An O atom (bonded to 2 In and 1 Ga; 2.94 Å from the defect) at an O vacancy with one H 2.3 Å away (charge +1; as H on metal; the missing O was bonded to 1 In, 1 Ga and 1 Zn; the metals nearest to the vacant site are In at 2.1 Å, Zn at 2.4 Å, Ga at 3.3 Å, In at 3.5 Å and Zn at 3.7 Å) in amorphous InGaZnO4 of low density (5.24 g/cm³) was studied in HSE06 on r2SCAN geometries (remark: such values missed their lab check; a learned potential made the glass; includes a lasting rearrangement of the glass), where its electric quadrupole coupling constant C_Q of the O-17 nucleus equals 5.58 MHz.

Within LDA on r2SCAN+rVV10 geometries, a freestanding Hf0.5Zr0.5O2 membrane with (001) faces and 6 cation layers, derived from the polar oIII polymorph (Pca2_1) (polar axis c, Hf and Zr in alternate planes, with 2 × (O added as a peroxide) on each face per 26 Å² cell, faces named by its polarization as cut) (remark: not checked against measurements; the film left that phase as it relaxed, and what it became depends on the search) is found to have a vacuum-level shift on going from the negatively to the positively polarised face of 0.02 eV.

Within r²SCAN, Ga migration by the vacancy mechanism in WC [P-6m2] (on C's site, paired with a vacancy of C) (remark: not checked against measurements; activation energies built on it missed their lab check) is found to have an Em in the (001) plane of 3.51 eV, an upper-bound activation energy for migration in three dimensions of 5.93 eV and a highest transition-state energy among the impurity hops, referenced to the ground-state impurity–vacancy complex of 2.10 eV.

transition state 1 of the In(OH)2(H2O)-PH2 + OH⁻ reaction in water (In–P scission, cluster model of InP) (2 further explicit waters, etchant at 1 mol/L, hydrolysis; at this point: In-P breaks) was studied in B3LYP-D4/C-PCM, where its length of the In–P bond to the leaving group equals 3.505 Å and its abs(ν_imag) equals 90 1/cm.

Within DD-PBE0 on HSE06 geometries, lanthanum-site tin in A-type lanthanum sesquioxide (charge -2, spin 1/2, about C1 symmetry, nucleus: Sn with 3 O at 2.27 to 2.31 Å, part of the defect and with the most spin) (remark: this charge is never the stable one; the isotropic part lacks core polarization) is found to have an a_iso(¹¹⁹Sn) of 846 MHz and an anisotropic ¹¹⁹Sn hyperfine coupling constant b (A∥ = a + 2b) of -402 MHz.

Within r²SCAN, titanium-site chromium in titanium disilicide (TiSi2) [Cmcm] (element-rich limits at μi = μi(pure element) or where a vacancy formation energy reaches zero, other compounds neglected) (remark: not checked against measurements) is found to have a heat of solution of bulk chromium at the Ti-rich limit of 1.87 eV and a heat of solution of bulk chromium at the Si-rich limit of 0.46 eV.

a parallel two-layer stack of MgBr2 on HfSe2 during interlayer slip from the AbC AbC state to the AbC BcA state (sites labeled bottom to top, uppercase for anions and lowercase for cations, strained to the same lattice parameter) was studied in optB86b-vdW (remark: not checked against measurements; sensitive to the choice of valence shells), where its interlayer binding energy for AbC AbC stacking equals 18.43 meV/Å², its sliding barrier relative to AbC AbC stacking equals 17.67 meV per unit cell, its sliding barrier per area out of AbC AbC stacking equals 1.441 meV/Å², its interlayer slip barrier from AbC BcA stacking equals 7.11 meV per unit cell and its peak interlayer shear stress out of AbC AbC stacking equals 299 MPa.

Within r2SCAN+rVV10, Ag_1 on clean NiAl(110) is found to have a closest Ni separation at the energetically most favourable adsorption site of 2.54 Å, a height above the topmost atom of the clean surface at the most stable adsorption site of 1.85 Å, a Bader charge in the ground-state adsorption site of -0.20 e and an adatom spin moment magnitude (Hirshfeld) at the preferred adsorption site of 0.00 Bohr magnetons.